Simulation summary

When TaNb<sub>3</sub>AsP<sub>3</sub> (space group #8) is calculated with r²SCAN+SOC, the density of states within about 0.4 eV of the Fermi level is 0.212 states/eV per atom.
We ran DFT (r2SCAN) on a Sr<sub>2</sub>Pt<sub>2</sub>Pd<sub>2</sub>P<sub>3</sub>(100) slab (space group #119) (6.3 Å film) and found that its density of states within about 0.2 eV of the Fermi level is 0.494 states/eV per atom.
We ran MS-PBEl on W<sub>2</sub>TiMoSe<sub>8</sub> (space group #25) and found that its density of states within about 0.4 eV of the Fermi level is 0.322 states/eV per atom.
When C on the S site (C<sub>S</sub>) (site 2 of 2) in Y<sub>6</sub>SbP<sub>2</sub>S<sub>3</sub> (space group #2) (1 in 9) is calculated with rev-vdW-DF2 (remark: doubtful: it includes the strain energy of another functional's geometry), the substitution energy is 3.82 eV.
When a CuSnBiTe<sub>3</sub>(010) slab (space group #11) (4.2 Å film) is calculated with DFT-LDA (remark: doubtful: it includes the strain energy of another functional's geometry), the surface energy is 0.31 J/m².
When In on the Pb site (In<sub>Pb</sub>) in K<sub>2</sub>H<sub>6</sub>PbO<sub>6</sub> (space group #148) (1 in 4) is calculated with DFT-LDA, the net spin moment of the cell is 0.999 μB and the largest spin moment on one atom is 0.107 μB.
We ran r²SCAN+SOC on a TaIr(001) slab (space group #51) (4.8 Å film) and found that its work function is 4.57 eV.
When CsKSe (space group #129) is calculated with PET-OMat-S (machine-learned potential), the bulk modulus is 14 GPa.
When a SrMg<sub>2</sub>Zn<sub>2</sub>In<sub>2</sub>(11-20) slab (space group #166) (9.2 Å film) is calculated with DFT (PBEsol), the work function is 3.77 eV.
We ran DFT (r2SCAN) on the neutral S vacancy (V<sub>S</sub>) (2-fold site) in Tl<sub>2</sub>Sn<sub>2</sub>S<sub>3</sub> (space group #15) (28-atom cell, from the pure elements) and found that its defect formation energy is 2.23 eV.
We ran DFT (r2SCAN) on CaCu<sub>2</sub>S<sub>2</sub> (space group #164) and found that its volume is 17.1 Å³ per atom.
When Fe<sub>10</sub>CoNi (space group #2) is calculated with SevenNet-0 (machine-learned potential), the transverse speed of sound in a polycrystal is 2.434 km/s and the elastic Debye temperature is 359.6 K.